Calculated properties

| Formula | Symmetry | System | Method | Remark | Formation energy [eV/atom] |
|---|---|---|---|---|---|
| Cr4TaSc | F-43m | - | HSE | doubtful: the reference from which the result counts may be unsound | 0.73 |
| Co5WTi6 | Immm | - | GGA-PBEsol | - | -0.35 |
| W3MoS4Te4 | Cm | sheet, 1 layer | LDA | doubtful: it includes the strain energy of another functional's geometry | -0.55 |
| CdZnMgS2Se | Cc | - | SCAN | doubtful: it includes the strain energy of another functional's geometry | -1.08 |